{"formula": "neutral complex [Cr(HO2)2(OH)(H2O)3] in water", "case": "octahedral, quartet, ligand bound by 2 O, protonated at O ×2; ligand, in any protonation state: peroxide", "xc": "ωB97M-V/SMD//B3LYP-D4 with no outer waters", "lowest Wiberg bond order from Cr to the ligand's O": 0.54, "highest Wiberg bond order from Cr to the ligand's O": 0.56, "Wiberg bond index (WBI) between Cr and the hydroxo ligand": 0.55, "lowest Cr–OH2 Wiberg bond index": 0.23, "highest Wiberg bond index (WBI) between Cr and a coordinated water molecule": 0.24}